Calculated properties

- Fe3Ta2Zr (P4/mmm, #123), spin-unpolarized: TM density of states N(E) averaged over approximately E_F ± 0.4 eV 1.084 states/eV per atom
- C6Ti5V (C2/m, #12): r2SCAN density of states N(E) averaged over approximately E_F ± 0.4 eV 0.238 states/eV per atom
- Al7NiRh2Ru4 (C2/m, #12): LDA density of states N(E) averaged over approximately E_F ± 0.4 eV 0.339 states/eV per atom
- C20H16Br4InS8Se8 (P-1, #2), at 2 GPa: r2SCAN+D4 density of states N(E) averaged over approximately E_F ± 0.4 eV 0.062 states/eV per atom
- Bi2P2Ti3Zr (P-6m2, #187), at 5 GPa: HSE12s+SOC density of states N(E) averaged over approximately E_F ± 0.4 eV 0.340 states/eV per atom
- Au2Pd10SSe (I4/mmm, #139): PBEsol density of states N(E) averaged over approximately E_F ± 0.4 eV 0.642 states/eV per atom
- Al2GaPd3Zr3 (Amm2, #38), Amm2-ordered, unlike-pair fraction 33%: r2SCAN density of states N(E) averaged over approximately E_F ± 0.4 eV 0.450 states/eV per atom
- Cu2GeSTe3Zn (Amm2, #38), at 1.5 GPa: PBEsol density of states N(E) averaged over approximately E_F ± 0.4 eV 0.325 states/eV per atom
- TaWS2Te2 (P3m1), -1.2% biaxial strain in the (0001) plane: rev-vdW-DF2 (remark: doubtful: the average over energy may be far from the value at the Fermi level itself, and can even change the other way) density of states N(E) averaged over approximately E_F ± 0.4 eV 0.524 states/eV per atom
- LaMg4Zn (Pmma, #51): HSE12s density of states N(E) averaged over approximately E_F ± 0.4 eV 0.432 states/eV per atom
- Al2C5Hf3NY (P1, #1): r2SCAN density of states N(E) averaged over approximately E_F ± 0.4 eV 0.399 states/eV per atom
- TaSn3S6Se2 (Pm): r2SCAN+rVV10 (remark: doubtful: the average over energy may be far from the value at the Fermi level itself, and can even change the other way) density of states N(E) averaged over approximately E_F ± 0.4 eV 0.169 states/eV per atom
- La3Pd2Pt7 (R-3m, #166): SG4 density of states N(E) averaged over approximately E_F ± 0.4 eV 0.641 states/eV per atom
- CoNi4PtW6 (Amm2, #38), in the unit cell of Fe6CoPtNi4: PBEsol density of states N(E) averaged over approximately E_F ± 0.4 eV 0.635 states/eV per atom
- HfMg3Zr2 (I4/mmm, #139), -3% (110) biaxial strain: optB88-vdW density of states N(E) averaged over approximately E_F ± 0.4 eV 0.784 states/eV per atom
- Al7Cu4NiRh2 (C2/m, #12), in the unit cell of Ru4Rh2NiAl7: HISS density of states N(E) averaged over approximately E_F ± 0.4 eV 0.226 states/eV per atom